Computed values

Within r²SCAN, orthorhombic Bi2Hf24Zr11Ge11O96 (Imm2) is found to have a density of 8.41 g/cm³, an energy above competing phases of 27 meV/atom and a cohesive energy of 6.92 eV/atom. monoclinic Cr8Ni3Zn (C2/m) was studied in r²SCAN, where its density equals 7.38 g/cm³, its energy above competing phases equals 71 meV/atom, its cohesive energy equals 3.58 eV/atom and its states at Fermi level equals 0.37 per eV per atom.